W migration by the interstitial mechanism in TaB2 (P6/mmm) was studied in r2SCAN, where its magnetic moment of W (in the lowest state) equals 0 μB, its relaxation volume (in the lowest state) equals 29.2 Å³ and its shortest W-B distance (in the lowest state) equals 2.02 Å.